Calculated properties

a-In–Ga–Zn–O with cation ratio In:Ga:Zn = 1:3:2, Ga atom (with a share of the trapped electrons; neighbours O at 1.92, 1.93 and 1.99 Å; nearest metal Zn at 2.52 Å; 1.44 Å from the defect) at an O vacancy (charge 0; the missing O was bonded to 1 In, 1 Ga and 1 Zn; nearest metals Ga at 1.4 Å, Zn at 1.6 Å, In at 2.4 Å, Ga at 3.1 Å and In at 3.4 Å) by HSE06 on r²SCAN geometries (remark: such values missed their lab check; a learned potential made the glass; the sign means little, as η is near 1) -> quadrupole interaction constant C_Q of the ⁷¹Ga nucleus -16.4 MHz, η (EFG) 0.89
diamond cubic Si (space group Fd-3m), interstitial H, charge +1, no free-carrier scattering, 1e20 defects/cm³ by r²SCAN + T-matrix and Boltzmann transport (remark: this method missed its lab check on dopants that give free carriers; rough, as an atom is too loosely held to be harmonic) -> mean phonon scattering rate at 1 THz due solely to defect-induced IFC changes 0.0072 ns⁻¹, mean phonon scattering rate at 1.5 THz due solely to defect-induced IFC changes 0.042 ns⁻¹, mean phonon scattering rate at 2 THz due solely to defect-induced IFC changes 0.22 ns⁻¹, mean phonon scattering rate at 3 THz due solely to defect-induced IFC changes 77 ns⁻¹, mean phonon scattering rate at 4 THz due solely to defect-induced IFC changes 73 ns⁻¹, mean phonon scattering rate at 6 THz due solely to defect-induced IFC changes 18 ns⁻¹
gallium(III) phosphide (space group F-43m), substitutional Sn on the Ga site at the Ga core of a Lomer dislocation, Burgers vector 1/2⟨110⟩, line along ⟨110⟩, glide plane (001), core structure: 5/7 ring, one defect per 15.4 Å of line by r²SCAN (remark: this method missed its lab check in Si; includes the potential of a charged line, which depends on the cell; the crystal between the cell's cores is strongly sheared) -> dislocation binding energy for a Fermi level 0.34 eV above the valence band maximum, positive if attractive 0.93 eV, dislocation binding energy for a Fermi level 1.14 eV above the valence band maximum, positive if attractive 0.93 eV
missing O atom with F added, near the boundary of amorphous SiO2 on amorphous InGaZnO4 (model 2), 1.2 Å from interface 1 on the amorphous InGaZnO4 side by r²SCAN (remark: one site in one model; the defect moves or rebonds away from this site; a nearby site is lower; a lower structure may be missing; not checked against measurements) -> binding energy of F relative to a free F atom (positive if bound), Fermi level at the VBM of amorphous InGaZnO4 4.30 eV, dissociation energy for release of a free F atom, EF at midgap of a-InGaZnO4 5.06 eV, energy gain on capture of a free F atom (positive if bound), Fermi level at the a-InGaZnO4 conduction band minimum 5.81 eV
the reaction CH3C(C)C(C)CH2* + O* → CH2C(C)C(C)CH2* + OH* on Ru(10-15) by optB88-vdW//rev-vdW-DF2 (remark: not checked against measurements) -> ΔE of reaction with adsorbates at infinite separation 0.28 eV
gas-phase reaction Al(C2H5)2(hfac) → Al(C2H5)(hfac) + C2H5, hfac: hexafluoroacetylacetonate by r²SCAN+rVV10//PBE0-D3(BJ) (remark: not checked against measurements) -> enthalpy change for the reaction at 298 K 211.5 kJ/mol
amorphous Ga2O3 (a-Ga2O3), O atom (neighbours Ga at 1.85 Å (which has 4 O), Ga at 1.95 Å (6 O), Ga at 2.00 Å (6 O)), defect-free, melt-quenched sample 2, broadened by 1 eV, energy scale aligned to the experimental peak of ZnO by r²SCAN with a full core hole (remark: not checked against measurements; a learned potential made the glass) -> O K-edge σ_abs at peak 1 of 3 1.45 Mb, X-ray absorption cross-section σ at the 2nd of 3 O K-edge peaks 0.90 Mb, peak absorption cross section σ_peak at the oxygen K edge (3rd peak out of 3) 0.85 Mb
gaseous In(vinyl)2, name: divinylindium by ωB97X-D3(BJ) -> q_Hirshfeld(In) 0.41 e, Hirshfeld charge on each vinyl ligand -0.21 e, spin population (Hirshfeld) of the indium atom 0.72, Hirshfeld spin population on each vinyl ligand 0.14
Si-N bond breaking in silicon nitride (modeled by the cluster Si(NHSiH3)3-NH2) by an aqueous etchant of HF plus H3PO4, 1 M pre-complexed etchant, +3 explicit H2O, associative route by ωB97M-V/SMD//B3LYP-D4 (remark: this method missed its lab check; ωB97M-V's Si-N barriers are far below those from measured etch rates) -> Δ‡G at 25 °C (greatest increase from the reactants or any preceding local minimum, counting those off the path) 67.8 kJ/mol, log10 of the pseudo-first-order Eyring rate constant per bond in s⁻¹ at 25 °C and 1 mol/L preassociated etchant 0.9
a-In–Ga–Zn–O with cation ratio In:Ga:Zn = 1:1:4, Ga atom (with a share of the trapped electrons; neighbours O at 1.88, 1.92 and 2.00 Å; nearest metal In at 2.82 Å; 1.39 Å from the defect) at an O vacancy (charge 0; the missing O was bonded to 1 In, 1 Ga and 1 Zn; nearest metals Ga at 1.4 Å, In at 1.8 Å, Zn at 2.5 Å, In at 3.5 Å and In at 3.5 Å) by r²SCAN (remark: a learned potential made the glass) -> sphere-projected s population difference for the same atom (defective minus defect-free) 0.11
A15 Mo3Sn (space group Pm-3n) by r²SCAN (remark: not checked against measurements) -> electron-phonon coupling parameter 0.476, transport lambda from the Eliashberg transport spectral function, 2∫α²_trF(ω)/ω dω 0.465, ωln (log-averaged phonon frequency) 20.4 meV
aluminium nitride, O_i, spin-1/2 defect with q = +1, phonon-electron scattering omitted, mean over crystal directions by r²SCAN + T-matrix and Boltzmann transport (remark: this method missed its lab check on dopants that give free carriers; the defect's scattering is probably a little low; leaves out scattering by the defect's spin or reorientation) -> critical defect density nc for a 10% loss of lattice thermal conductivity (LTC) at 300 K 7.3e+18 cm⁻³, critical defect density nc for a 50% loss of lattice thermal conductivity (LTC) at 300 K 1.3e+20 cm⁻³
amorphous SiO2 with 4.1 OH per nm², reaction O-[C4H12NSi]* + MoCp2H2 → O-MoH(C5H5)2* + [C4H12NSi]H (MoCp2H2 = bis(cyclopentadienyl)dihydridomolybdenum) at a full inhibitor layer of bis(dimethylamino)dimethylsilane (bound by SiMe2(NMe2)2 + H* → SiC4H12N* + C2H7N; 2.1 per nm²), less one molecule per cell,, 1.45 nm² cell by r²SCAN+rVV10 (remark: an unconfirmed saddle; one patch of a glass that a learned potential made; the reference layer relaxed to a lower form; the slab has a lower form) -> Si–H distance of the forming or breaking bond in the activated complex 1.52 Å, Mo–O distance of the forming or breaking bond in the activated complex 2.84 Å, Si–O distance of the forming or breaking bond in the activated complex 2.94 Å, Mo–H distance of the forming or breaking bond in the activated complex 2.13 Å
4H-carborundum, Au_C, 4H, hexagonal carbon site, +1 charge state, defect density 1e20 cm⁻³, electron-phonon scattering neglected, isotropic average by r²SCAN + T-matrix and Boltzmann transport (remark: this method missed its lab check on dopants that give free carriers; the defect's scattering is probably a little low) -> phonon thermal conductivity at 300 K with defect-induced force-constant changes but no mass difference 118 W m-1 K-1
gas-phase reaction Ti(iBu)Cl3 → TiCl3 + iBu by a collision-limit estimate on ωB97M(2)//PBE0-D3(BJ) (remark: not checked against measurements) -> upper limit of log10 k∞ (k∞ in s⁻¹) at 200 °C -4.3, upper limit of log10 k∞ (k∞ in s⁻¹) at 300 °C 0.0, upper limit of log10 k∞ (k∞ in s⁻¹) at 400 °C 2.9
amorphous In2O3 (a-In2O3), O atom (bonded to 4 In; 2.95 Å from the defect) at an O vacancy (charge +2; the missing O was bonded to 4 In; nearest metals In at 2.0 Å, In at 2.4 Å, In at 2.5 Å, In at 2.7 Å and In at 3.2 Å) by r²SCAN (remark: not checked against measurements; a learned potential made the glass; includes a lasting rearrangement of the glass; without the cell's charged background, about 0.2 eV higher per unit of positive charge; with the core hole its sign may differ) -> O 1s XPS binding energy shift (initial-state approximation) referenced to the mean of all O sites in the defect-free film 0.25 eV, initial-state contribution to the O 1s binding energy shift, referenced to the same atom with no defect present -0.14 eV
reaction NiCp(NO)(g) + 2 SiH3N(CH3)2(g) → NiSi2(s) + CpH(g) + 2 CH3NCH2(g) + 7/2 H2(g) + NO(g) by rev-vdW-DF2 (remark: this method missed its lab check, putting depositions too far uphill) -> ΔE_elec of reaction 2.56 eV, Gibbs reaction energy at 200 °C, all gases at 1 bar each -0.62 eV, Gibbs reaction energy at 300 °C, all gases at 1 bar each -1.19 eV, Gibbs reaction energy at 400 °C, all gases at 1 bar each -1.76 eV
(111) surface of TiN with a full oxygen overlayer where the next nitrogen layer would lie and hydrogen on every third oxygen atom, surface O atom (bonded to H and 3 Ti; level with the surface's top heavy atom; one of 4 alike) by r²SCAN on r²SCAN+rVV10 geometries (remark: an idealized termination) -> Bader charge on O in the ground state -1.36 e, QTAIM charge of O in the presence of the core hole, including the hole's charge -0.88 e
gaseous Ru(acac)(CO)⁻, anion of: (acetylacetonato)(carbonyl)ruthenium by ωB97M-V//ωB97X-D3(BJ) (remark: a ground state's spin is unsure) -> spin multiplicity of the ground state 3
bare GaN(10-10), reaction NH3(g) → NH2* + H* (dissociative adsorption; NH2 goes to the Ga atom and H to the N atom) at two bonded surface atoms (bare Ga and bare N), periodic surface cell, 1.32 nm² by transition-state theory on r²SCAN+rVV10 (remark: this method missed its lab check on barriers) -> lg(k/s⁻¹), adsorbed state → TS, at 700 °C 9.4, lg(k/s⁻¹), adsorbed state → TS, at 900 °C 10.1, lg(k/s⁻¹), adsorbed state → TS, at 1100 °C 10.6
adsorbed Zn(C2H5) on Rh(111) by r²SCAN+rVV10//rev-vdW-DF2 (remark: the same calculation in rev-vdW-DF2 missed its lab check; the slab's lower magnetic state isn't used) -> ΔEf (vs. Zn(s), CH4(g), H2(g)) 0.64 eV
first intermediate (IM1) of the aqueous Si(OH)3-OSiH3 + HF reaction (Si–O cleavage, SiO2 cluster model), 3 further explicit waters, etchant at 1 mol/L, associative path; at this point: adduct by B3LYP-D4/C-PCM -> interatomic distance r(Si-O) for the bond to the departing group 1.668 Å, silicon–fluorine distance in the new bond 1.746 Å, angle between the newly formed bond and the leaving-group bond 91 °
the reaction SiH2I2* → SiHI2* + H* on Si-terminated tetragonal MoSi2(112) precovered with 12.1 O per nm², 1.24 nm² cell by harmonic transition-state theory on r²SCAN+rVV10//rev-vdW-DF2 (remark: the same calculation in rev-vdW-DF2 missed its lab check on clean surfaces' barriers; the surface itself rearranges; the layer has a lower arrangement that the search missed; may include a further rebuilding of the surface) -> log10 of the forward rate coefficient in s⁻¹ at 200 °C 1.3, log10 of the forward rate coefficient in s⁻¹ at 300 °C 3.2, log10 of the forward rate coefficient in s⁻¹ at 400 °C 4.6, log10 of the reverse rate coefficient in s⁻¹ per surface site at 300 °C, for unit coverages of the reacting species -1.8
aqueous oxidation of the Si-H bond of Si(OSiH3)3-H (a cluster model of silicon's native oxide) by H2O2 with HCl, multi-step oxidation pathway, 3 extra explicit waters, 1 mol L⁻¹ pre-associated etchant by ωB97M-V/SMD//B3LYP-D4 (remark: this method missed its lab check; the change with temperature is unreliable) -> Gibbs free energy barrier at 80 °C (largest rise from the reactants or any preceding minimum) 138.4 kJ/mol, log10 of the pseudo-first-order Eyring rate constant per bond in s⁻¹ at 80 °C and 1 mol/L preassociated etchant -7.6